Formula	Symmetry	Case	Theory	Remark	Result
CsCuSe	Cmcm	+2.4% uniaxial strain along [100], other dimensions held	DFT-PBEsol	-	E$_{strain}$ 1.399 meV/atom; applied uniaxial stress (σ > 0 for tension) 0.524 GPa
ordered Ga$_{0.5}$Al$_{0.5}$P$_{0.5}$As$_{0.5}$	R3m	-3% uniaxial strain along [0001]	DFT-HSE06	without LO-TO splitting	maximum zone-center phonon frequency (no LO-TO splitting) 454 cm^-1
potassium tetrabromomercurate(II)	C2/m	-	DFT-r2SCAN	-	average distance from Br to the nearest atom 2.820 Å
SnPtS$_4$	P3m1	1 + 1 superlattice	PET-MAD-S 1.6+D3(BJ) (machine-learned potential)	-	formation energy per atom -0.57 eV/atom
RhCu$_2$	Immm	-	MS1	-	formation energy per atom 0.12 eV/atom
BClBrI	P2$_1$/m	-	HSE06+D3	-	calculated E$_g$^dir 4.698 eV
La3As2Te	Immm	-	DFT (LDA)	doubtful: it includes the strain energy of another functional's geometry	formation energy per atom -1.58 eV/atom
Rb$_2$Cd$_2$SnTe$_4$	C2/m	-	DFT-PBEsol	-	polycrystalline transverse sound velocity 1.483 km s⁻¹; Debye temperature from elastic wave velocities 149.9 K
InB$_2$P$_2$Sb	P3m1	-	DFT-PBEsol	-	average DOS within approximately ±0.2 eV of the Fermi level 0.175 states/eV per atom; G$_H$ 47.33 GPa; aggregate Young's modulus Y (VRH) 121.0 GPa; second-order elastic constant C$_{11}$ 138.1 GPa; second-order elastic constant C$_{12}$ 57.23 GPa; second-order elastic constant C$_{13}$ 53.44 GPa
AgCuIn2S4	I-42m	-	DFT-r2SCAN	without LO-TO splitting	maximum zone-center phonon frequency (no LO-TO splitting) 325 cm^-1
Sr2NiAuP2	P-6m2	-	PET-OMat-S (machine-learned potential)	-	lowest zone-centre optic mode frequency (negative when imaginary) 59.73 cm^-1
Ti$_3$Mo$_2$Si$_2$C$_7$	R3m	-2.25% biaxial strain in the (0001) plane, other dimensions held	DFT-r2SCAN	-	avg. NN distance r$_{NN}$ 1.938 Å; minimum distance from Ti to its nearest neighbors 1.974 Å; longest Ti–neighbour distance in the first coordination sphere 2.071 Å
PtO2	P-3m1	on the lattice of NiO2	PET-MAD-S 1.6+D3(BJ) (machine-learned potential)	-	lowest zone-centre optic mode frequency (negative when imaginary) 615.7 cm^-1
Ag$_2$CuSn	Pmmm	-	DFT-PBEsol	-	formation energy per atom 0.04 eV/atom
Ta$_3$Ge$_4$Si$_2$	C222	-	DFT-PBEsol	-	formation energy per atom -0.39 eV/atom
SOF2	Pca21	-	r2SCAN+D3(BJ)	-	lowest zone-centre optic mode frequency (negative when imaginary) 28.14 cm^-1
magnesium tin nitride	I$\bar{4}$2d	-	DFT-PBEsol	-	Debye temperature from elastic wave velocities 470.9 K
MgScAuCu	F$\bar{4}$3m	-	MACE-MPA-0 (machine-learned potential)	-	lowest zone-centre optic mode frequency (negative when imaginary) 76.34 cm^-1
AlW2Mo5	I4/mmm	-	DFT-r2SCAN	-	calculated band-gap energy 0.00 eV
ordered Mg$_{1.75}$Zn$_{0.25}$Ge	P$\bar{4}$3m	-	SevenNet-0 (machine-learned potential)	without LO-TO splitting	maximum zone-center phonon frequency (no LO-TO splitting) 255 cm^-1
ZnInAsTe	R3m	-	PBEsol on HSE06 bands+SOC	-	directionally averaged electron mobility at 300 K 4433 cm2/V·s; μ$_n$ (⊥ c, T = 300 K) 4669 cm2/V·s; c-axis component of the electron mobility tensor at 300 K 3960 cm2/V·s; μ$_h$ (300 K, directional average) 163.8 cm2/V·s; in-plane (ab) hole mobility at 300 K 162.6 cm2/V·s; hole mobility μ$_h$ along [001] at 300 K 166.2 cm2/V·s
VPbO$_2$	R$\bar{3}$m	+2% uniaxial strain along [1-100]	DFT-HSE06	-	volume 14.4 Å³ per atom
ordered Sn$_{1.5}$Ge$_{0.5}$C	I$\bar{4}$m2	-	DFT-r2SCAN	-	average DOS within approximately ±0.4 eV of the Fermi level 0.090 states/eV per atom; ω$_{max}$(Γ) of the simulation cell 554.6 cm^-1
BaPdZn2Ga	Imm2	at 2 GPa	PET-MAD-S 1.6 (machine-learned potential)	-	lowest zone-centre optic mode frequency (negative when imaginary) 43.09 cm^-1
In4SSe	C2/m	-	DFT-r2SCAN	-	lowest zone-centre optic mode frequency (negative when imaginary) 38.40 cm^-1
Hf$_2$TiSb	P4/mmm	-	TPSS	-	formation energy per atom -0.33 eV/atom
Sr$_2$SCl$_2$	R$\bar{3}$m	-	r2SCAN+D3(BJ)	doubtful	hole effective mass (harmonic mean over directions) 1.283 m₀
La$_2$AlSi$_2$	Immm	on the lattice of Y2AlSi2	DFT-r2SCAN	-	average DOS within approximately ±0.2 eV of the Fermi level 0.765 states/eV per atom
Mo$_2$RhAg	Pmmm	-	DFT-HSE06	-	lowest zone-centre optic mode frequency (negative when imaginary) 101.6 cm^-1
Eu$_3$Zn$_2$Ga	P4/mmm	-	DFT-r2SCAN	-	volume 26.0 Å³ per atom
Ca$_3$Mg$_3$Ag$_2$Au$_4$	Cm	-	DFT-r2SCAN	-	mean interatomic distance between gold and its 10 nearest neighbouring atoms 2.992 Å; mean interatomic distance between silver and its 10 nearest neighbouring atoms 3.022 Å
ordered Mg$_{0.4}$Cd$_{0.2}$Zn$_{0.4}$Se	R3m	+1.5% biaxial strain in the (0001) plane, other dimensions held	GW (G0W0 from r2SCAN)	-	calculated E$_g$^dir 2.367 eV